First-principles data

With GGA-PBEsol, we obtain for orthorhombic HfO₄Sn [Cmmm] (under 8 GPa) a relative enthalpy ΔH vs. the I41/a polymorph of 11.58 meV atom⁻¹.